NiSi2, open step along [11-2] on the (111) surface, fluorite structure, unreconstructed, terrace ending in a whole Si-Ni-Si layer, one layer high, from the vicinal (375) surface with terraces 9.5 Å wide, lowest-energy edge termination in PBEsol at midway chemical potentials, whose least coordinated atom is Si with 5 neighbours, with 1 more Si atom per period than the crystal and its terraces would have; PBEsol (remark: the same calculation in r2SCAN+rVV10 missed its lab check); step formation energy per period at chemical potentials midway between the elemental limits: 1184 meV; step energy per unit length at chemical potentials midway between the pure-element limits: 179.4 meV/Å; E<sub>step</sub> per period (Ni-rich, μ_Ni = μ of pure Ni): 1523 meV; E<sub>step</sub> per period (Si-rich, μ_Si = μ of pure Si): 846 meV
Co (space group Fm-3m), step along [010] on the (100) surface, unreconstructed, one layer high, from the vicinal (501) surface with terraces 8.7 Å wide; RPBE on rescaled PBEsol geometries (remark: the same calculation in r2SCAN+rVV10 missed its lab check); step formation energy E<sub>step</sub> per unit cell along the step: 367 meV; step line energy: 103.3 meV/Å